{"compound": "MgCo2Si", "space_group": "P4/mmm", "method": "r²SCAN", "shear modulus μ [GPa]": 100, "Young's modulus [GPa]": 242}
{"compound": "SrP2", "space_group": "Pna2_1, No. 33", "method": "r²SCAN", "shear modulus μ [GPa]": 11, "Young's modulus [GPa]": 31}